When Ti2PdB2 (space group Cmmm, no. 65) is calculated with PBEsol, the volume is 11.1 Å3/atom.